Calculated properties

BaSr4Ir [C2/c]
functional: DFT (r2SCAN)
shortest Sr–Ir bond length: 2.88 Å
shortest Ba–Sr bond length: 4.36 Å